formula; space group; theory; modulus of the zinc nuclear quadrupole coupling e²Qq/h [MHz]; highest pure quadrupole resonance frequency of zinc [MHz]; electric field gradient V_zz at Sn [×10²¹ V/m²]; asymmetry parameter of the electric field gradient at Sn
KZnSnTe3; P21/m; r2SCAN+rVV10; 2.89; 0.818; 1.92; 0.76